At the PET-MAD-S 1.6 (machine-learned potential) level, ordered InSb0.25P0.75 in Cm shows an average volume per atom of 27.8 Å³ per atom.
At the HSE06+D3(BJ) level, ZrTe2 in R-3m shows an average volume per atom of 28.4 Å³ per atom.
According to r2SCAN+rVV10, Ti4Ni4In2BiSb in I-4 has an average volume per atom of 17.3 Å³ per atom.
At the DFT (LDA) level, P2Te3 in C2/m shows an average volume per atom of 25.5 Å³ per atom.